{"formula": "gaseous SiH2Br2", "case": "name: dibromosilane", "xc": "CCSD(T)//ωB97X-D3(BJ)", "remark": "not checked against measurements", "AEA [eV]": 0.66, "vertical detachment energy (VDE) of the anion [eV]": 2.56}
{"formula": "gaseous CH3CH2CO2", "xc": "ωB97M-V//ωB97X-D3(BJ)", "remark": "not checked against measurements", "AEA [eV]": 3.27}
{"formula": "gaseous AlMe2(OAc)", "case": "name: (acetato)dimethylaluminium", "xc": "ωB97M-V//ωB97X-D3(BJ)", "remark": "not checked against measurements; the ion is at best metastable", "AEA [eV]": -0.32, "vertical detachment energy (VDE) of the anion [eV]": 1.20}
{"formula": "gaseous TeS", "case": "name: tellurium monosulfide", "xc": "PBE0-D3(BJ)//ωB97X-D3(BJ)", "remark": "this method's mean absolute error is over its lab check's limit", "AEA [eV]": 1.97}
{"formula": "gaseous InEt", "case": "name: ethylindium", "xc": "r2SCAN-D4//ωB97X-D3(BJ)", "remark": "not checked against measurements; more diffuse functions might bind the anion more", "AEA [eV]": 0.37, "vertical detachment energy (VDE) of the anion [eV]": 0.35}
{"formula": "gaseous SiMeF3", "case": "name: trifluoro(methyl)silane", "xc": "CCSD(T)//ωB97X-D3(BJ)", "remark": "the ion is at best metastable", "AEA [eV]": -1.05}
{"formula": "gaseous ZnMe(OiPr)", "case": "name: isopropoxo(methyl)zinc", "xc": "B2GP-PLYP-D3(BJ)//ωB97X-D3(BJ)", "remark": "not checked against measurements; the ion is at best metastable", "AEA [eV]": -0.23, "vertical detachment energy (VDE) of the anion [eV]": 0.89}
{"formula": "gaseous SiH(NsBu2)", "case": "name: (di-sec-butylamido)hydridosilicon", "xc": "ωB97M-V//ωB97X-D3(BJ)", "remark": "not checked against measurements; more diffuse functions might bind the anion more", "AEA [eV]": 0.06, "vertical detachment energy (VDE) of the anion [eV]": 0.17}